Ge2Ga2Te5 [P-3m1, #164], +0.8% biaxial strain in the (0001) plane by rev-vdW-DF2 → avg. in-plane stress (+ = tension) 0.590 GPa
marcasite-type RuSb2, +2% biaxial strain in the (001) plane, other dimensions held by TPSS → elastic strain energy 17.31 meV/atom, avg. in-plane stress (+ = tension) 6.251 GPa
PbGe (lead germanide) [P6_3mc, #186], +0.75% biaxial strain in the (11-20) plane by rVV10 → DOS within ~0.2 eV of EF 0.247 states/eV per atom, average Fermi velocity 4.887 10⁵ m/s, elastic strain energy 0.790 meV/atom, avg. in-plane stress (+ = tension) 0.497 GPa
W2S3Se [P2_1/m, #11] by r²SCAN+D3(BJ) → mean atomic volume 18.7 Å³ per atom
Ti2NbN3 (titanium niobium nitride) [Pmmn, #59] by DFT (PBEsol) → DOS within ~0.4 eV of EF 0.428 states/eV per atom, relative energy E_rel (reference: Pmmm ordering) -3.561 meV/atom
VPt3Te8 (vanadium platinum telluride) [P2/m, #10] by DFT (LDA) → DOS within ~0.4 eV of EF 0.509 states/eV per atom, spin polarization near the Fermi level 35.22 %, largest local magnetic moment (spin contribution) 1.676 Bohr magnetons
Zn2SSe [P-4m2, #115], -1.5% uniaxial strain along [100], other dimensions held by SevenNet-l3i5 (machine-learned potential) (remark: without LO-TO splitting) → highest Γ-point phonon frequency 273 1/cm
MoSeTe, free-standing 2D crystal by GLLB-SC → theoretical smallest valence-to-conduction band gap at the same k-point 1.648 eV